crystal	case	method	remark	reaction energy for separately adsorbed reactants and products [eV]
dissociation of SiCl$_2$N(C(CH$_3$)(NCH(CH$_3$)$_2$))(CH(CH$_3$)$_2$)* into iPr-amd* and SiCl$_2$* on Si-terminated CoSi$_2$(111)	iPr-amd: N,N'-diisopropylacetamidinate	rev-vdW-DF2	not checked against measurements	0.08
splitting of surface-bound TiF$_4$ into adsorbed TiF$_3$ and one fluorine adatom on the silicon-terminated (111) face of C54-structure TiSi$_2$ precovered with 8.8 extra silicon atoms per square nanometer	1.36 nm² cell	RPBE//rev-vdW-DF2	this method puts whole depositions too far uphill	0.20
the reaction RuH2(PF3)4* → RuH2(PF3)3* + PF3* on Ru(0001) precovered with 5.7 CO per nm²	1.59 nm² cell	rev-vdW-DF2	this method puts whole depositions too far uphill; it may split as it lands	-1.72
conversion of the ring species cyclo[CCH(O)CH$_2$CH$_2$CCHCHCH]* to cyclo[C(O)CCHCHCHCCH$_2$CH$_2$]* with release of H* onto Rh(211)	-	optB88-vdW//rev-vdW-DF2	not checked against measurements	-0.20